Computed values

formula & symmetry & method & formation energy [eV/atom] \\
\hline
Tl$_3$MoCl$_7$ & #8 & r2SCAN+U+rVV10 & -1.1 \\
C8H13I2NO & P21 & r2SCAN+rVV10 & -0.2 \\
CaRh$_2$Ge$_2$ & #139 & DFT-r2SCAN & -0.9 \\
Heusler Pd2MnSb & Fm-3m & DFT-r2SCAN & -0.4 \\
Dy$_3$Co$_2$Ge$_4$ & #12 & DFT-r2SCAN & -0.7 \\
Ca$_8$As$_5$Cl & #82 & r2SCAN+rVV10 & -1.6 \\
BaPd$_2$Zn$_5$ & #71 & DFT-r2SCAN & -0.4 \\
La$_5$Al$_2$Sn$_5$ & #12 & DFT-r2SCAN & -0.8 \\